Compound; Symmetry; Functional; Transport spin polarisation Pt (negative for minority spin) [%]
cubic Nb₆SnTe; Pm3̄, cubic; r²SCAN; 0.0